We ran r2SCAN on an interstitial hydrogen atom (H_{i}) in orthorhombic perovskite GaGdO3 and found that its net cell magnetic moment change ΔM for one added H atom is 0.98 Bohr magnetons.